Task: estimate the HSE result for the Pd-Cu compound PdCu2 in C2/m, monoclinic (pressure: 4 GPa).
Answer: near-Fermi-level density of states (DOS, window half-width ≈ 0.2 eV) 0.208 states/eV per atom

Q: What does GGA-PBEsol give for CaZnSi2 (calcium zinc silicide) in R-3m, rhombohedral (remark: doubtful)?
A: The near-Fermi-level density of states (DOS, window half-width ≈ 0.2 eV) is 0.382 states/eV per atom.

Q: What does DFT-LDA give for the Mg-La-Ag compound MgLaAg2 in R-3m, rhombohedral?
A: The near-Fermi-level density of states (DOS, window half-width ≈ 0.2 eV) is 0.742 states/eV per atom and the average electron speed at the Fermi level is 4.709 10⁵ m/s.

Q: What does r²SCAN+SOC give for Ni2Au in I4/mmm?
A: The near-Fermi-level density of states (DOS, window half-width ≈ 0.2 eV) is 0.905 states/eV per atom, the maximum site-projected spin moment is 0.702 Bohr magnetons and the largest magnitude of the atomic orbital moment μL is 0.053 Bohr magnetons.